Calculated properties

* pristine rhodium (111) substrate, surface Rh atom (bonded to 9 Rh, and to O of the adsorbate; 0.1 Å above the adsorbate-free surface's top heavy atom) beside intact adsorbed SiMe3(OMe), coverage 1.01 per nm²: PBEsol ΔSCF on r2SCAN+rVV10 geometries (remark: its lab check passed, but had no case like this) core-level Rh 3d5/2 binding energy (from the Fermi level, calibrated to one measured line) 306.91 eV, core-level Rh 3d5/2 binding-energy shift (relative to the substrate's own line) -0.31 eV